Simulation summary

With CCSD(T)//ωB97X-D3(BJ), we obtain for the gas-phase ion-pair formation e⁻ + Al(CH2Ph)Cl2 → AlCl2⁻ + CH2Ph⁺ + e⁻ (remark: not checked against measurements) a thermochemical threshold energy at 0 K of 7.92 eV. Calculations on the product complex of the gas-phase ligand exchange PtF6 + SiCl4 → PtClF5 + SiCl3F (triplet) with ωB97X-D3(BJ) yield a Pt-F distance (bond that the reaction breaks) of 4.04 Å, a Pt-F Mayer bond order (bond that the reaction breaks) of 0.00, a Si-Cl distance (bond that the reaction breaks) of 3.67 Å, a Si-Cl Mayer bond order (bond that the reaction breaks) of 0.00, a Pt-Cl distance (bond that the reaction forms) of 2.33 Å and a Pt-Cl Mayer bond order (bond that the reaction forms) of 0.57.